First-principles data

- interstitial B at a Σ5 (210)[001] symmetric tilt grain boundary in C1-structured NiSi2, one impurity atom per 1.30 nm²: RPBE (remark: not checked against measurements) segregation energy from an interstitial site in bulk NiSi2 (negative if bound) (most stable site) -3.11 eV